Simulation summary

intermetallic PtCoNi4 [Pmmm, #47] (using the MnCoNi4 cell parameters) was studied in DFT (PBEsol), where its net magnetic moment μ equals 0.7 μB per atom.